Simulation summary

Calculations on BiScSe3 in Pnma with r2SCAN+rVV10 yield an enthalpy of formation of -1.19 eV per atom. Calculations on chalcopyrite CuBSe2 with DFT-r2SCAN yield an enthalpy of formation of -0.19 eV per atom. Calculations on Rb3(SeO4)2 in C2/m with DFT-r2SCAN yield an enthalpy of formation of -1.27 eV per atom. With DFT-PBE, we obtain for Na2ZrF6 in P-31m an enthalpy of formation of -3.37 eV per atom. With DFT-r2SCAN, we obtain for TlCrS2 in R-3m an enthalpy of formation of -0.83 eV per atom. Calculations on ZrI2 in P-1 with r2SCAN+D3 yield an enthalpy of formation of -0.98 eV per atom. Measurements on ZrI2 (phase not stated) find a formation enthalpy of -62 kcal/mol, or -0.896 eV/atom (298 K). Calculations on Zr2TiO3 in P-62m with r2SCAN+U yield an enthalpy of formation of -2.81 eV per atom. Calculations on Li2Si2O5 in C2/c with DFT-r2SCAN yield an enthalpy of formation of -2.83 eV per atom. Measurements on Li2Si2O5 (phase not stated) find a formation enthalpy of -2560.9 kJ/mol (single crystal, 298.15 K, solution calorimetry). With r2SCAN+rVV10, we obtain for HfMo3Mn3 in P-6m2 an enthalpy of formation of 0.02 eV per atom. Calculations on CuBeSb in F-43m with DFT-r2SCAN yield an enthalpy of formation of 0.15 eV per atom. Calculations on KB3H8 in Cmcm with DFT-r2SCAN yield an enthalpy of formation of -0.26 eV per atom. Calculations on (NH4)2WCl6 in Fm-3m with r2SCAN+rVV10 yield an enthalpy of formation of -0.84 eV per atom. Calculations on rutile VO2 in P42/mnm with DFT-r2SCAN yield an enthalpy of formation of -2.62 eV per atom. In experiments on it, the formation enthalpy is -713 kJ/mol (tetragonal). Calculations on Ca2UF7 in Immm with DFT-r2SCAN yield an enthalpy of formation of -4.05 eV per atom. Calculations on LaSF in P4/nmm with DFT-PBE yield an enthalpy of formation of -3.10 eV per atom. Calculations on Hf6Cu3Al4 in C2/m with DFT-r2SCAN yield an enthalpy of formation of -0.37 eV per atom. With DFT-r2SCAN, we obtain for TlF3 in Pnma an enthalpy of formation of -2.01 eV per atom. Experimentally, it has a formation enthalpy of -573 kJ/mol, or -1.48 eV/atom (orthorhombic). With DFT-PBE, we obtain for Gd3Ni2 in Pnma an enthalpy of formation of -0.26 eV per atom. Calculations on CaZn2Sb2 in P-3m1 with DFT-r2SCAN yield an enthalpy of formation of -0.57 eV per atom. With r2SCAN+rVV10, we obtain for Ca4ZnInS4 in I4/mmm an enthalpy of formation of -1.77 eV per atom. With r2SCAN+rVV10, we obtain for NiTeO3 in Pnma an enthalpy of formation of -1.16 eV per atom. With r2SCAN+rVV10, we obtain for Lu2Y6Ge3I8 in P2/m an enthalpy of formation of -1.32 eV per atom. With HSE06+D3, we obtain for LuBi3O4Se2 in P4mm an enthalpy of formation of -1.57 eV per atom. With DFT-r2SCAN, we obtain for BaSrV2O6 in P4/mmm an enthalpy of formation of -3.00 eV per atom. Calculations on CsAcSiS4 in P212121 with HSEsol yield an enthalpy of formation of -1.69 eV per atom. Calculations on ZnCr2F12 in R-3 with r2SCAN+U yield an enthalpy of formation of -2.35 eV per atom. Calculations on CaMnP2O7 in P-1 with r2SCAN+U yield an enthalpy of formation of -2.78 eV per atom. Calculations on CsSc2AsS2 in P-3m1 with DFT-r2SCAN yield an enthalpy of formation of -1.84 eV per atom. With DFT-r2SCAN, we obtain for CeCo2Si2 in I4/mmm an enthalpy of formation of -0.70 eV per atom. Calculations on KSnCl3 in Pnma with r2SCAN+rVV10 yield an enthalpy of formation of -1.67 eV per atom. Calculations on Zr2RhH2 in I4/mmm with DFT-r2SCAN yield an enthalpy of formation of -0.67 eV per atom. Calculations on HfCo3Si2 in P6/mmm with DFT-r2SCAN yield an enthalpy of formation of -0.56 eV per atom.